DFT results

Within RPBE on r2SCAN geometries, a vacancy of Zr in amorphous ZrB2 (mean over sites) (remark: not checked against measurements; a learned potential made the glass; sites were chosen for an easy hop of the host's atom) is found to have an E_f (vs. bulk Zr) of 3.92 eV.

gaseous Ru(EtCp)(dmpd) (dmpd: 2,4-dimethylpentadienyl) was studied in ωB97M-V//PBE0-D3(BJ), where its spin multiplicity of the ground state equals 1.

V_O in amorphous In-Ga-Zn-O (In:Ga:Zn = 2:3:1 at. ratio) (Fermi level at the conduction band minimum, against ½O2) was studied in r2SCAN (remark: a learned potential made the glass; not checked against measurements), where its sample-to-sample standard deviation of the lowest-energy-site formation energy, charge state +2 equals 0.15 eV and its sample-to-sample standard deviation of the lowest-energy-site formation energy, charge state 0 equals 0.12 eV.

Within r2SCAN+rVV10, a free-standing (101) slab of polar orthorhombic (Pca21) ZrO2 with 8 cation layers (polar axis c, with 1 × (O²⁻ added on the positive face and O²⁻ taken off on the negative face) per 37 Å² cell) (remark: not checked against measurements) is found to have an average bond length in cation layer 1 from the positive polar surface of 2.024 Å, an average bond length in cation layer 2 from the positive polar surface of 2.143 Å, an average bond length in cation layer 3 from the positive polar surface of 2.182 Å, an average bond length in cation layer 4 from the positive polar surface of 2.183 Å, an average bond length in cation layer 5 from the positive polar surface of 2.157 Å and an average bond length in cation layer 6 from the positive polar surface of 2.146 Å.

the transition state for the oxidative addition reaction W(CO)5 + Si2H6 → W(SiH3)2(CO)5 in the gas phase (singlet path) was studied in ωB97X-V, where its d(Si–Si) of the breaking bond equals 2.40 Å, its Mayer bond-order index for the dissociating Si-Si bond equals 0.88, its W-Si distance (shorter forming bond) equals 3.17 Å, its W-Si Mayer bond order (shorter forming bond) equals 0.15, its W-Si distance (longer forming bond) equals 3.25 Å and its W-Si Mayer bond order (longer forming bond) equals 0.14.

Within r2SCAN + Boltzmann transport with a constant relaxation time, Zr2Rh in I4/mcm (r2SCAN structure) (remark: this method missed its lab check on Hall coefficients for a constant mean free path; the lattice has imaginary phonons at 295 K in one or more functionals) is found to have an initial slope dρ_H/dB of the ordinary Hall resistivity for B ∥ a at 295 K (negative if electron-like) of 1.63 ×10⁻¹⁰ m³/C, an ordinary Hall resistivity per unit field ρH/B at 295 K for weak B along c (negative for electron-like conduction) of -2.61 ×10⁻¹⁰ m³/C and a directional mean of the ordinary Hall coefficient for ωcτ ≪ 1 at 295 K (RH < 0 for electrons) of 0.220 ×10⁻¹⁰ m³/C.

the reaction Ru(C6H6)(chd)* + O* → Ru(cyclo[CCHCHCHCHCH])(chd)* + OH* on Ru(0001) precovered with 5.0 O per nm² (1.59 nm² cell, chd: 1,3-cyclohexadiene) was studied in rev-vdW-DF2 (remark: the barrier may be too high, as the path starts above the reactants' lowest state; a lower path, on which other bonds change too, may exist), where its stretched C-H bond length in the TS geometry (bond breaking) equals 1.42 Å, its forming H-O bond distance at the TS equals 1.30 Å, its transition-state imaginary-mode wavenumber with immobile slab atoms, sign dropped equals 1482 cm^-1, its transition-state net Bader charge of the adsorbate equals -0.59 e and its E_ZPE(TS) − E_ZPE(IS) equals -0.16 eV.

Within CCSD(T)//ωB97X-D3(BJ), the gas-phase dissociative ionization e⁻ + AlMe2(SMe) → AlMe(SMe)⁺ + CH3 + 2 e⁻ (remark: not checked against measurements) is found to have a thermochemical onset at 0 K of 10.02 eV.

Within r2SCAN + Landauer transport, NiAl (CsCl structure) Σ3 (112)[1-10] STGB containing W substituted for Al (1.24 solute atoms per nm²) (remark: this method missed its lab check on pure metals' clean boundaries; may not be converged) is found to have a RA_doped − RA_clean of 0.29 fΩ m², a resistance–area product (RA) of 0.581 fΩ m², a mean probability of electron backscattering at the interface of 37.8 % and a Landauer conductance per unit area of 0.6509 ×10¹⁵ S/m².

the aqueous cleavage of the Si-O bond of Si(CH3)(OH)2-OH (a cluster model of a low-k organosilicate) by HF with H3O⁺ (3 further explicit waters, etchant at 1 mol/L, its parts already together, an alternative to the lowest path found, associative path) was studied in ωB97M-V/C-PCM//B3LYP-D4 (remark: this method missed its lab check), where its activation free energy at 25 °C (largest rise from the reactants or any earlier minimum) equals 72.2 kJ mol⁻¹.

An O atom (bonded to 3 In and 1 Zn; 3.89 Å from the defect) at an O vacancy holding one H (charge +1; as H on metal; the missing O was bonded to 2 In and 2 Zn; nearest metals Zn at 1.8 Å, In at 2.2 Å, In at 2.4 Å, Zn at 2.6 Å and Zn at 3.0 Å) in In-Zn-O in the amorphous phase (In:Zn at. ratio 1:3) was studied in r2SCAN (remark: not checked against measurements; a learned potential made the glass; without the cell's charged background, about 0.2 eV higher per unit of positive charge; with the core hole its sign may differ), where its initial-state O 1s core-level shift (CLS) from the mean O binding energy in the defect-free film equals -0.33 eV and its initial-state oxygen 1s core-electron binding energy minus that of the same atom without the defect equals 0.04 eV.

Within r2SCAN, a free-standing (110) nanofilm (thickness 0.76 nm) of Cu in Fm-3m, No. 225 (6 atomic layers, with 5.5 F atoms/nm² adsorbed in an ordered layer on the top face, 300 K, current along [1-10]) (remark: not checked against measurements) is found to have a ballistic conductance per unit width at E − EF = -0.2 eV of 7.93 G₀/nm, a ballistic conductance per unit width at E − EF = -0.1 eV of 7.63 G₀/nm, a ballistic conductance per unit width at E − EF = +0.1 eV of 9.03 G₀/nm and a ballistic conductance per unit width at E − EF = +0.2 eV of 8.53 G₀/nm.